- Cu2ZnSnS4 (I-42m), Al substituting for Sn, 1 in 4: GGA-PBE substitution energy -1.66 eV
- CoCdSb2S2 (Pm), Se substituting for S (next to 2 Cd, 1 Co and 1 Sb), 1 in 8: DFT-LDA substitution energy 0.38 eV
- PbSi3C4 (P3m1), Ta substituting for Pb, 1 in 4: r2SCAN+rVV10 substitution energy -3.60 eV
- InGa2AlP4 (P-4m2), O substituting for P (next to 2 Al and 2 Ga), 1 in 16: GGA-PBE substitution energy -1.02 eV
- orthorhombic lithium superoxide, substitutional N impurity at the O site, 1 in 16: GGA-PBE substitution energy 0.81 eV
- Ge3SiO8 (C2, No. 5), substitutional Al impurity at the Ge site (site 2 of 2), 1 in 6: GGA-PBEsol substitution energy -0.76 eV
- NaLuS2 (R-3m), K substituting for Na, 1 in 7: PET-OMAD-S (machine-learned potential) substitution energy 0.05 eV
- HfZr (P-6m2, No. 187), substitutional Ta impurity at the Zr site, under +2% of biaxial strain in the (0001) plane, 1 in 18: GGA-PBEsol substitution energy 0.70 eV
- TiP-type zirconium monoarsenide (P6_3/mmc, No. 194), substitutional Sn impurity at the As site (site 2 of 2), 1 in 16: PET-OMAD-S (machine-learned potential) substitution energy 1.46 eV
- Bi2Sb2Se3Te3 (Cm, No. 8), substitutional Pb impurity at the Bi site (next to 6 Se), 1 in 6: DFT-LDA (remark: doubtful: it includes the strain energy of another functional's geometry) substitution energy 0.12 eV
- AlGa3Sb4 (P-43m, No. 215), substitutional In impurity at the Al site, 1 in 4: PET-OMAD-S (machine-learned potential) substitution energy 0.15 eV
- MnP-type NiSi (Pnma), Ga substituting for Si, 1 in 16: MACE-MPA-0 (machine-learned potential) substitution energy 0.30 eV
- Cd3S2Se (Cm), Te substituting for Se (site 1 of 2), 1 in 6: r2SCAN+D3(BJ)-ATM substitution energy 0.61 eV
- Si3Ge3N8 (Cc, No. 9), substitutional Se impurity at the N site (site 4 of 8), 1 in 16: MACE-MPA-0+D3(BJ) (machine-learned potential) substitution energy 4.10 eV
- NbSnS2 (P6_3/mmc, No. 194), substitutional In impurity at the Sn site, 1 in 8: r²SCAN substitution energy -0.21 eV
- Ti2VCN2 (P-3m1), Bi substituting for V, 1 in 4: GGA-PBE (remark: doubtful) substitution energy 7.41 eV
- ScBAs2 (Cm, No. 8), substitutional Cd impurity at the Sc site (12-fold site), 1 in 9: DFT-LDA (remark: doubtful: it includes the strain energy of another functional's geometry) substitution energy 3.24 eV
- In4GaAlP6 (Pm, No. 6), substitutional As impurity at the P site (next to 2 Ga and 2 In), 1 in 12: PW91 (remark: doubtful: it includes the strain energy of another functional's geometry) substitution energy 0.00 eV
- GaAlN2 (P3m1, No. 156), substitutional Zn impurity at the Ga site, 1 in 9: PET-OMAD-S (machine-learned potential) substitution energy 1.83 eV
- TiVSi4 (C2, No. 5), substitutional Mn impurity at the Ti site, 1 in 6: DFT-LDA (remark: doubtful: it includes the strain energy of another functional's geometry) substitution energy 1.83 eV
- Hf8Al3Ge (P422, No. 89), substitutional In impurity at the Al site (site 2 of 3), 1 in 6: revPBE (remark: doubtful: it includes the strain energy of another functional's geometry) substitution energy 1.19 eV
- HfSnSe4 (P-3m1), I substituting for Se (next to 3 Hf), 1 in 16: r2SCAN+D3(BJ) substitution energy 0.54 eV
- GeSnO4 (Cmmm, No. 65), substitutional In impurity at the Ge site, 1 in 4: PW91 (remark: doubtful: it includes the strain energy of another functional's geometry) substitution energy 1.38 eV
- nickel sulphide (NiS) (R-3m, No. 166), substitutional Cu impurity at the Ni site, 1 in 14: PW91 (remark: doubtful: it includes the strain energy of another functional's geometry) substitution energy 0.15 eV
- WTi3C4 (R-3m), Zr substituting for Ti (site 2 of 2), 1 in 12: PET-OMAD-S (machine-learned potential) substitution energy 0.48 eV
- Zr2TaNb5N5 (Pmm2, No. 25), substitutional Sn impurity at the Nb site (site 4 of 5), 1 in 10: GGA-PBE (remark: doubtful: it includes the strain energy of another functional's geometry) substitution energy 3.61 eV
- HfTi3C2N2 (Pm), Zr substituting for Ti (site 3 of 3), 1 in 12: r²SCAN substitution energy 0.39 eV
- HfZrTa2Te8 (P2/m), Nb substituting for Ta (site 2 of 2), 1 in 4: r2SCAN+D3(BJ) substitution energy -0.36 eV
- gallium mononitride (GaN) (Cmc2_1, No. 36), substitutional O impurity at the N site, under +1.5% of biaxial strain in the (11-20) plane, 1 in 16: GGA-PBE substitution energy -0.99 eV
- NbMoS4 (P-6m2, No. 187), substitutional W impurity at the Nb site, under +3% of biaxial strain in the (0001) plane, 1 in 4: revPBE (remark: doubtful: it includes the strain energy of another functional's geometry) substitution energy 0.75 eV
- WSiGe (Pmmn, No. 59), substitutional Al impurity at the Ge site, 1 in 8: PET-OMAD-S (machine-learned potential) substitution energy -0.47 eV
- Cd5ZnSe6 (R3, No. 146), substitutional Bi impurity at the Cd site (site 2 of 3), 1 in 10: GGA-PBEsol substitution energy 1.92 eV